Computed values

HSE predicts that In on Si's site in HfSiO4 in I41/amd (remark: this charge state isn't settled) has a nearest-neighbour In–O distance, charge state +3 of 1.95 Å, an In dopant offset from the lattice site at q = +3 of 1.68 Å, a nearest-neighbour In–O distance, charge state +2 of 1.92 Å, an In dopant offset from the lattice site at q = +2 of 1.41 Å, a nearest-neighbour In–O distance, charge state -1 of 1.94 Å and an In dopant offset from the lattice site at q = -1 of 0.00 Å.